## α-cristobalite SiO2(101) with 4.9 single silanols per nm², band of the O-H stretch of OH bonded to Si (2 modes per cell) at the reacting site after the step O-Hf(C5H5)2Cl* + H2O → O-Hf(C5H5)2(OH)* + HCl (earlier: HfCp2Cl2 binds at O-H and loses Cl as HCl), 1.6 nm² cell
rev-vdW-DF2 results
remark: such values missed their lab check in r2SCAN+rVV10; the product may have lower forms
harmonic wavenumber (intensity-weighted mean): 3686 cm-1

## pristine Ru(0001) slab, band of the scissor of CH2 bonded to N and Ru (mixed with the umbrella of CH3 bonded to N; one mode per cell) at the reacting site after the step NMe2* → MeN=CH2* + H* (earlier: NMe2 is adsorbed alone), slab model with a cell area of 1.0 nm²
r²SCAN+rVV10 results
remark: such values missed their lab check in r2SCAN+rVV10; the product may have lower forms
harmonic wavenumber: 1441 cm-1

## cubic (zinc-blende) ZnS(110) with H₂S adsorbed two-thirds molecularly and one-third dissociatively as SH and H, at one molecule per surface Zn site, band of the S-H stretch of hydrogen-bonded SH2 bonded to Zn (the higher in wavenumber of 2 such; one mode per cell) at the reacting site before the step S-H* + MoO2Cl2 → S-MoO2Cl* + HCl, slab model with a cell area of 1.2 nm²
rev-vdW-DF2 results
harmonic wavenumber: 2150 cm-1

## amorphous InGaZnO4 with 6.9 OH per nm², band of the Ga-O stretch of OH bonded to Ga (one mode per cell) at the reacting site before the step O-SiH2(NHtBu)* + H2O → O-SiH2(OH)* + tBuNH2 (earlier: SiH2(NHtBu)2 binds at O-H and loses NHtBu as tBuNH2), 1.2 nm² cell
r²SCAN+rVV10 results
remark: such values missed their lab check in r2SCAN+rVV10; one small patch, and a learned potential made the glass
harmonic wavenumber: 626 cm-1

## clean Si(001)-2×1, band of the wag of GeH2 bonded to C and Si (mixed with the rock of CH3 bonded to Ge; one mode per cell) at the reacting site after the step GeH3CH3(g) → GeH2CH3* + H* (at the two atoms of one dimer (bare Si and bare Si)), 2.4 nm² cell
PBEsol results
remark: the product may have lower forms
harmonic wavenumber: 623 cm-1

## β-Si₃N₄(0001) covered with NH₂ (6.0 nm⁻²) and NH (6.0 nm⁻²), band of the symmetric N-H stretch of weakly hydrogen-bonded NH2 bonded to Hf and Si (one mode per cell) at the reacting site before the step N-Hf(NH2)(NMe2)2* + NH3 → N-Hf(NH2)2(NMe2)* + HNMe2 (earlier: Hf(NMe2)4 binds at N-H and loses NMe2 as HNMe2, then NH3 replaces the grafted group's NMe2 with NH2, releasing HNMe2), slab model with a cell area of 1.5 nm²
rev-vdW-DF2 results
remark: such values missed their lab check in r2SCAN+rVV10
harmonic wavenumber: 3348 cm-1

## hexagonal gallium nitride, B–S complex (B_Ga–S_N), charge +1, Cs symmetry, local vibrational mode: the 3rd highest of 8
PBEsol at r²SCAN's lattice results
remark: may lie within the host's longitudinal optical band
harmonic wavenumber: 733 cm-1

## hydroxylated monoclinic HfO2(-111), with 2.3 terminal OH and 2.3 bridging OH per nm², band of the bend of OH bonded to two Hf (the lower in wavenumber of 2 such; 2 modes per cell) at the reacting site before the step O-H* + Si(nPr)Cl3 → O-Si(nPr)Cl2* + HCl, 1.3 nm² cell
rev-vdW-DF2 results
remark: such values missed their lab check in r2SCAN+rVV10
harmonic wavenumber (intensity-weighted mean): 939 cm-1

## zincblende SiGe (space group F4̄3m), vacancy–O complex (Va_Ge–Oᵢ), an ordered alloy, charge 0, C2v symmetry, local vibrational mode: the highest of 5, an asymmetric Si-O-Si stretch
PBEsol at r²SCAN's lattice results
harmonic wavenumber (64-site cell, one k-point): 813 cm-1

## Ge(100)-(2×1), with one SH and one H on each dimer, and every SH on the same side of the row, band of the antisymmetric C-H stretch of CH3 bonded to N (the lower in wavenumber of 2 such; 9 modes per cell) at the reacting site after the step S-H* + Hf(NMe2)4 → S-Hf(NMe2)3* + HNMe2, 1.3 nm² cell
r²SCAN+rVV10 results
remark: the product may have lower forms
harmonic wavenumber (intensity-weighted mean): 2996 cm-1
anharmonic wavenumber (Morse estimate): 2864 cm-1
harmonic wavenumber with D in place of H: 2219 cm-1